Simulation summary

Na12BeTe3F8 (space group I-43m) | DFT (PBEsol) | fraction of the positive contribution to thermal expansion canceled by modes with negative Grüneisen parameters at 300 K (PBEsol) 0.0 %
TlBr3 (thallium(III) bromide) (space group R-3m, #166) | HSE06 hybrid DFT | calculated bandgap 2.26 eV
TlPbSF (space group R3m, #160) | r2SCAN+rVV10 | enthalpy of formation -1.25 eV atom⁻¹
CuSe2Br (space group P21/c) | r2SCAN+rVV10 | calculated min. direct gap 0.91 eV
RbSn2Sb2 (space group R-3m, #166) | r2SCAN+rVV10, from the optical spectrum | free-carrier plasma energy 2.26 eV
CaBi2Cl2 (space group R-3m, #166) | HSE06 with spin-orbit coupling | energy gap Eg from HSE06 with spin-orbit interaction 0.60 eV | HSE06 topologically non-trivial gap 0.60 eV
NaNb2Te4 (space group P3m1, #156) | vdW-DF3-opt2 | mean atomic volume 26.9 Å^3/atom
post-perovskite CaPtO3 | r2SCAN meta-GGA (remark: without LO-TO splitting) | highest phonon wavenumber at q = 0 (without LO–TO splitting) 671 cm⁻¹
MnAs2 (space group Pnnm, #58) | DFT (PBE) | highest magnetic moment on any atom 1.05 μB | magnetisation μ0M 0.24 T | spin polarization ratio at the Fermi energy (absolute value) 100 % | E(lowest non-FM order) − E(FM) 12 meV per magnetic atom
Tb4N2Se3 (space group C2/m, #12), temperature: 300 | r2SCAN meta-GGA | largest principal value of the r2SCAN BTE lattice thermal conductivity tensor at 300 K 6.91 W/mK | κL (avg., isotopically pure, 300 K, r2SCAN-BTE) 4.95 W/mK | relative weight of four-phonon processes in the scattering of heat-conducting phonons at 300 K (r2SCAN Boltzmann transport) 12 % | phonon MFP at 50% of cumulative κL at 300 K from the Boltzmann transport equation with r2SCAN 34.7 nm
TiMnAs (space group Pnma, #62) | r2SCAN meta-GGA | current spin polarization -40 % | smallest unscreened plasma frequency for any polarisation direction 1.68 eV | ħω_p (largest principal component) 1.95 eV | resistivity–mean free path product 41.8 10⁻¹⁶ Ω m² | ρλ figure of merit along the optimum axis 36.2 10⁻¹⁶ Ω m² | resistivity × electron MFP, worst axis 51.0 10⁻¹⁶ Ω m²
LuScS3 (space group R3c) | HSE06 hybrid DFT | calculated bandgap 2.95 eV